Computed values

r2SCAN+rVV10 gives monoclinic ZrO2, space group P21/c, doped with scandium (18.8% of cation sites) and containing 4.69% compensating oxygen vacancies (stress-free, one quasi-random Zr26Sc6O61 cell) an effective coordination number of Sc of 6.0, a mean bond length of Sc of 2.121 Å, an effective coordination number of Zr of 6.5, a mean bond length of Zr of 2.132 Å, an effective coordination number of O of 3.4 and a mean bond length of O of 2.131 Å.
ωB97X-D3(BJ) predicts that an intermediate of the gas-phase reaction Al(CH3CH(CH3)O)(CH3)2 + Si(NH2)(OSiH3)3 → Al(CH3)2(NH2) + Si(OSiH3)3(OCH(CH3)2) (singlet, with both the old and the new bonds; second reactant: a molecular model of an amino group on oxide; surface modeled: silicon oxynitride) has a Al-O distance (bond that the reaction breaks) of 1.89 Å, a Al-O Mayer bond order (bond that the reaction breaks) of 0.54, a Si-N distance (bond that the reaction breaks) of 1.94 Å, a Si-N Mayer bond order (bond that the reaction breaks) of 0.93, a Al-N distance (bond that the reaction forms) of 1.91 Å and a Al-N Mayer bond order (bond that the reaction forms) of 0.72.
optB88-vdW//rev-vdW-DF2 gives NbO2 in I41/a, no. 88 (remark: not checked against measurements) an energy of formation of -2.8 eV per atom. In the lab, NbO2 (deformed rutile, I41/a) shows a formation enthalpy of -190.4 kcal/mol (298.15 K, third-law analysis of data at 1673-1823 K, H2 reduction equilibrium).
LAK + Landauer transport gives the fcc Rh(111) / 1 atomic plane of hcp Ti(0001) / fcc Rh(111) junction (listed from the bottom up, matched at 16:13:16 surface cells, strained by up to 1%, each crystal's close-packed rows turned from the last one's by 14° then 14°, the two leads twinned) (remark: the same calculation in r2SCAN missed its lab check on sharp joins of pure metals; an idealized interface) a specific resistance of 0.903 fΩ m², a mean electron reflection probability of 66.9 % and a Landauer conductance per area of 0.7404 ×10¹⁵ S/m².
DFT-HSE06 predicts that C on N's site next to C on Si's site in beta-Si3N4 in P63/m (charge 0, spin 1/2, on the N site with 3 Si at a mean 1.73 Å, about Cs symmetry, nucleus: N with 3 Si at 1.73 to 1.74 Å, 2.93 Å from the atom with the most spin, mean of 2 alike) has a principal ¹⁴N hyperfine value (smallest in size) of 1.02 MHz, a principal ¹⁴N hyperfine value (middle in size) of 1.06 MHz, a principal ¹⁴N hyperfine value (largest in size) of 3.25 MHz and a core-polarization part of the isotropic ¹⁴N hyperfine coupling of -0.53 MHz.
optB88-vdW//r2SCAN+rVV10 gives the reaction O-H* + Ru(tmm)(CO)3 → O-Ru(CO)3(tmm·H)* (Ru(tmm)(CO)3 = tricarbonyl(trimethylenemethane)ruthenium) at a full inhibitor layer of acetylacetone (enol) (bound by Hacac + OH* → C5H7O2* + H2O; 3.6 per nm²) on a-Al2O3 with a surface OH coverage of 7.2 per nm² (1.11 nm² cell) (remark: not checked against measurements; a surface atom is drawn up, over an unknown barrier; one patch of a glass that a learned potential made; the slab has a lower form) a reaction energy (from the separated reactants to the adsorbed products) of 1.24 eV.
transition-state theory on optB88-vdW//r2SCAN+rVV10 predicts that the reaction Mo(C6H6)2 → Mo(C6H6)* + C6H6* at a full inhibitor layer of acetic acid (bound by AcOH → C2H3O2* + ½ H2; 7.4 per nm²), less one molecule per cell, on clean (110) facet of W (1.48 nm² cell, gas at 10 Pa) (remark: not checked against measurements; a lower path may exist; a surface atom is drawn up, over an unknown barrier; from a constrained structure, not a true saddle; the inhibitors move aside, over an unknown barrier; with estimated vibrations) has a log10 of the rate constant of the reaction from the adsorbed state in s⁻¹ (250 °C) of -67.1.
HISS gives an O vacancy with added H and F near the interface of amorphous Al2O3 on amorphous InGaZnO4 (2.4 Å into the amorphous InGaZnO4 from interface 1) (remark: one site in one model; a nearby site is lower; a lower state of another sort isn't counted; a lower structure may be missing; not checked against measurements) a passivation reaction energy (negative if exothermic) exchanging atoms with H2 molecules and F2 molecules (Fermi level at mid-gap of amorphous InGaZnO4) of -5.97 eV and a passivation reaction energy (negative if exothermic) from HF (Fermi level at mid-gap of amorphous InGaZnO4) of -2.93 eV.
RPBE//rev-vdW-DF2 predicts that the reaction Al(N(CH3)2)Cl2* → Al(N(CH3)2)Cl* + Cl* on Al/Sc-terminated Al3Sc(111) has an activation barrier from the adsorbed reactant of 0.31 eV and an energy of the transition state relative to the gas-phase reactant of -0.51 eV.
rev-vdW-DF2//r2SCAN+rVV10 predicts that the etch step (*Si)2SiCl2 + Cl2(g) → (*Si)SiCl3 + *SiCl (Cl2 breaking the Si-Si back bond; once the site has reacted with 1 HCl) on Si(111):H with one H per top Si (1.15 nm² cell) (remark: not checked against measurements) has an adsorption energy before reaction (negative if bound) of -0.26 eV and a reaction energy (from the separated reactants to the product, at the best site found) of -1.87 eV.
DFT-HSE06 predicts that oxygen vacancy with incorporated hydrogen near the interface between amorphous HfO2 and the amorphous Al2O3 beneath it (0.1 Å into the amorphous Al2O3 from interface 1) (remark: one site in one model) has a net spin moment (charge state 0) of 1 μB, a length of the H atom's shortest bond, to Al (charge state 0) of 1.651 Å, an intrinsic atomic orbital (IAO) charge of the H atom (charge state 0) of -0.27 e and a largest Hirshfeld spin of one atom, on Hf (charge state 0) of 0.42 μB.
DFT-r2SCAN gives a complex of boron substituting for gallium and an interstitial hydrogen atom (B_{Ga}–H_{i}) in wurtzite GaN (charge +1) (remark: such values missed their lab check) an initial-state N 1s binding-energy shift from the perfect crystal (one atom 1.8 Å from the defect's centre, the lower in value of 2 sorts there) of 0.88 eV, an initial-state N 1s binding-energy shift from the perfect crystal (mean over 2 atoms 1.8 Å from the defect's centre, the higher in value of 2 sorts there) of 0.94 eV, an initial-state N 1s binding-energy shift from the perfect crystal (one atom 1.9 Å from the defect's centre) of 0.63 eV and an initial-state N 1s binding-energy shift from the perfect crystal (one atom 3.1 Å from the defect's centre) of 0.38 eV.
r2SCAN with semicore states predicts that an O atom (bonded to 4 In at 2.10 to 2.33 Å) in amorphous In2O3 (defect-free, quenched sample 3) (remark: such values missed their lab check; a learned potential made the glass) has a quadrupole coupling C_Q of ¹⁷O of 2.54 MHz.
r2SCAN on r2SCAN+rVV10 geometries predicts that intact adsorbed ZrCl4 on AlN(0001), with NH2 on three in four of the top Al atoms and NH3 on the rest (coverage 1.00 per nm²) (remark: the slab has an unscreened polarization field) has a shift of the vacuum level by the adsorbate (relative to the adsorbate-free surface) of 2.81 eV.
DFT-r2SCAN gives a Ga atom (bonded to 5 O; to 4 O without the defect; 2.86 Å from the defect) at an O vacancy (charge 0; the missing O was bonded to 1 In and 2 Ga; nearest metals In at 1.6 Å, Ga at 1.7 Å, Ga at 2.9 Å, In at 3.1 Å and Zn at 3.4 Å) in amorphous 1:2:1 indium-gallium-zinc oxide (remark: such values missed their lab check; a learned potential made the glass; includes a lasting rearrangement of the glass) a quadrupole coupling C_Q of ⁷¹Ga of 22.1 MHz and a field-gradient asymmetry η of 0.77.
B2GP-PLYP-D3(BJ)//ωB97X-D3(BJ) gives cleavage of the As(NH2)–NH2 bond in gas-phase As(NH2)2 (remark: not checked against measurements; a ground state's spin is unsure) a bond dissociation energy at 0 K of 2.79 eV.
DFT-r2SCAN gives an O atom (bonded to 3 In and 1 Ga; to 2 In and 1 Ga without the defect; 2.34 Å from the defect) at an O vacancy holding two H (charge +2; as one H on metal and a hydroxyl; the missing O was bonded to 1 In and 3 Zn; nearest metals Zn at 1.7 Å, Zn at 2.2 Å, Zn at 2.2 Å, In at 2.5 Å and Zn at 3.0 Å) in amorphous 2:1:3 indium-gallium-zinc oxide (remark: such values missed their lab check; a learned potential made the glass) a quadrupole coupling C_Q of ¹⁷O of 2.76 MHz and a field-gradient asymmetry η of 0.89.
HSE06 on r2SCAN geometries predicts that the 96 O atoms in amorphous InGaZnO4 of low density (5.24 g/cm³) (defect-free, quenched sample 4) (remark: such values missed their lab check; a learned potential made the glass) has a mean size of the quadrupole coupling C_Q of ¹⁷O (over all) of 4.45 MHz, a mean size of the quadrupole coupling C_Q of ¹⁷O (over the 69 bonded to 3 metals) of 5.17 MHz and a mean size of the quadrupole coupling C_Q of ¹⁷O (over the 27 bonded to 4 metals) of 2.58 MHz.
rev-vdW-DF2 gives the reaction N2* → 2 N* on Si-terminated MnP-type RhSi(011) (axes b < a < c) (remark: not checked against measurements) a reaction energy (each species adsorbed separately) of 1.48 eV.
rev-vdW-DF2 gives ZnEt2 adsorbed on bare Cu(111) (coverage 0.67 per nm², intact) (remark: at best metastable, as a reacted form is lower in r2SCAN+rVV10) a shortest bond from adsorbate Zn to surface Cu of 2.53 Å.
DFT-r2SCAN gives a complex of boron substituting for carbon and oxygen substituting for carbon (B_{C}–O_{C}) in 4H-SiC (4H polytype, charge -1, C1 symmetry, atom: the defect's B, with 4 Si as neighbours) an on-site force constant (stiffest axis, with all other atoms held) of 25.3 eV/Å², an on-site force constant (middle axis, with all other atoms held) of 24.1 eV/Å² and an on-site force constant (softest axis, with all other atoms held) of 20.2 eV/Å².
r2SCAN + Boltzmann transport with a constant mean free path gives BaAg2Ge2 in I4/mmm, no. 139 (r2SCAN structure) (remark: this method missed its lab check; the bands' parts of the mean Hall coefficient nearly cancel, so unequal scattering could change even its sign) an ordinary weak-field Hall coefficient at 295 K (negative if electron-like) (field along a) of 0.533 ×10⁻¹⁰ m³/C, an ordinary weak-field Hall coefficient at 295 K (negative if electron-like) (field along c) of -0.104 ×10⁻¹⁰ m³/C and an ordinary weak-field Hall coefficient at 295 K (negative if electron-like) (averaged over directions) of 0.321 ×10⁻¹⁰ m³/C.
ωB97M-V//ωB97X-D3(BJ) gives the gas-phase dissociative ionization e⁻ + SnMe2F2 → SnMe2F⁺ + F + 2 e⁻ (remark: not checked against measurements) a thermochemical threshold energy at 0 K of 12.26 eV.
DFT-PBEsol predicts that B1-phase Zn0.67Mg0.33O with Be occupying 16.7% of cation sites (stress-free, one quasi-random Zn24Mg16Be8O48 cell) (remark: not checked against measurements) has a lattice constant a of 4.220 Å.
DFT-r2SCAN predicts that SrAlGe in P-6m2 (r2SCAN structure) (remark: the lattice has imaginary phonons at 295 K in one or more functionals) has a product ρλ of resistivity and mean free path (constant mean free path, along a) of 17.3 ×10⁻¹⁶ Ω m², a product ρλ of resistivity and mean free path (constant mean free path, along c) of 26.7 ×10⁻¹⁶ Ω m² and a product ρλ of resistivity and mean free path (constant mean free path, from the conductivity's mean over directions) of 19.6 ×10⁻¹⁶ Ω m².
RPBE on rescaled r2SCAN geometries predicts that a suspended (100)-oriented film, 0.47 nm in thickness, of Mo in Im-3m, no. 229 (3 atomic layers, 300 K, current along [011]) (remark: not checked against measurements) has a ballistic conductance per width of 8.46 G₀/nm, a ballistic conductance per cross-sectional area of 1.38 ×10¹⁵ S/m², a ratio to the bulk's ballistic conductance per area of 1.18, a ratio to the bulk's conductivity (at the same constant relaxation time) of 0.756 and a share of the ballistic conductance in the majority spin channel of 62 %.
r2SCAN-D4//ωB97X-D3(BJ) gives gaseous ZrClBr2 (name: dibromochlorozirconium) (remark: not checked against measurements; a ground state's spin is unsure) an adiabatic electron affinity of 1.44 eV and an anion vertical detachment energy of 1.70 eV.
LAK on r2SCAN geometries gives a Zn atom (bonded to 4 O at 1.94 to 2.07 Å) in amorphous 5:1:6 indium-gallium-zinc oxide (defect-free, quenched sample 4) (remark: such values missed their lab check; a learned potential made the glass) a quadrupole coupling C_Q of ⁶⁷Zn of -24.1 MHz.
r2SCAN+rVV10//rev-vdW-DF2 gives the reaction Ti(CH3CH(CH3)O)(CH3C(CH3)O)* → Ti(CH3CH(CH3)O)* + CH3C(CH3)O* on Al-terminated Al3Ti(110) (remark: this method puts whole depositions too far uphill; may include the slab's own magnetism; the program warned about an electronic state) a reaction energy (each species adsorbed separately) of 1.04 eV.
r2SCAN+rVV10 gives the reaction Si-O + HBr → Si-Br + H-O of one molecule with one Si-O bond in porous organosilica glass (SiCOH) with Me/Si = 2/3 (simulation cell: Si27C18O45H54) (at one 1.62 Å bond picked as typical, with the attacked Si bonded to 3 O and 1 C, and the leaving O to 2 Si at an angle of 141° to the bond, before the molecule comes) (remark: the glass is a bond-switching model) a Bader charge of the attacked Si of 3.15 e and a Bader charge of the leaving O of -1.64 e.
DFT-PBEsol predicts that (Ta, N) co-substituted perovskite SrTiO3 (1 Ta on Ti sites and 1 N on O sites per 8 formula units) (lowest arrangement found, stress-free, space group P1, pseudocubic axes a ≤ b ≤ c) (remark: not checked against measurements) has a lattice constant a of 3.889 Å, a lattice constant b of 3.890 Å, a lattice constant c of 3.953 Å, a volume per formula unit of 59.79 Å³ and a mean bond angle at the anions that join octahedra of 169.4 degrees.
ωB97X-D3(BJ) predicts that gaseous Nb(NtBu)Cl⁻ (quartet, anion of: (tert-butylimido)chloroniobium) (remark: a ground state's spin is unsure) has a Nb-N distance of 1.802 Å, a Nb-Cl distance of 2.476 Å and a Cl-Nb-N angle of 156 degrees.